Simulation summary

Compound, System, Method, Remark, Result
clean distorted cubic TaN(100) surface with an adsorbed Ni_5 cluster, "lowest form found, unreacted with the surface", GGA-PBEsol, "the same calculation in r2SCAN+rVV10 missed its lab check; a soft, vacancy-free slab, unlike the real crystal", binding energy per atom relative to isolated adatoms (positive = bound) 0.62 eV; detachment energy of one atom to an isolated adatom 0.90 eV; ΔE per atom relative to bulk metal 0.87 eV; energy released per atom on forming the adsorbed cluster from free gas-phase atoms (positive if exothermic) 4.59 eV; splitting energy into 3-atom + 2-atom adsorbed clusters 0.79 eV
a 2-atom Ni cluster on bare InP(110), "lowest form found, including any reaction with the surface", rev-vdW-DF2, "the same calculation in r2SCAN+rVV10 missed its lab check; an atom lies within the surface; it reacts with the surface, and a lower structure may well be missing", binding energy per atom relative to isolated adatoms (positive = bound) 0.70 eV; ΔE per atom relative to bulk metal 0.28 eV
a 4-atom Sn cluster on Cu(111), "lowest form found, unreacted with the surface", RPBE, "the same calculation in r2SCAN+rVV10 missed its lab check; a larger cell may hold a lower, longer shape", binding energy per atom relative to isolated adatoms (positive = bound) 0.32 eV; detachment energy of one atom to an isolated adatom 0.51 eV; energy released per atom on forming the adsorbed cluster from free gas-phase atoms (positive if exothermic) 3.15 eV; splitting energy into 2-atom + 2-atom adsorbed clusters 0.61 eV
Au cluster with 3 atoms on Ta(110), "lowest form found, unreacted with the surface", r²SCAN+rVV10, this method missed its lab check, binding energy per atom relative to isolated adatoms (positive = bound) -0.03 eV; detachment energy of one atom to an isolated adatom -0.02 eV; ΔE per atom relative to bulk metal -0.91 eV; energy released per atom on forming the adsorbed cluster from free gas-phase atoms (positive if exothermic) 4.73 eV